compound; space group; theory; result
stillwellite-type BaBAsO5; -; DFT (r2SCAN); "B NQCC (absolute value) 0.747 MHz; highest B NQR frequency 0.415 MHz; principal EFG component Vzz at the As site 12.4 ×10²¹ V/m²; EFG asymmetry parameter η at the As site 0.97; As NQCC (absolute value) 93.1 MHz; highest As NQR frequency 53.3 MHz"
ZnCu2PtTi; P2_1/m, no. 11; DFT (r2SCAN); "Zn NQCC (absolute value) 5.59 MHz; highest Zn NQR frequency 1.66 MHz"
GaGeF5; Immm, no. 71; DFT (r2SCAN); "Ge NQCC (absolute value) 26.2 MHz; highest Ge NQR frequency 4.15 MHz"
Zn2LaSi2; P4/mmm, no. 123; DFT (r2SCAN); "Zn NQCC (absolute value) 9.23 MHz; highest Zn NQR frequency 2.51 MHz; principal EFG component Vzz at the Si site 1.94 ×10²¹ V/m²; EFG asymmetry parameter η at the Si site 0.00"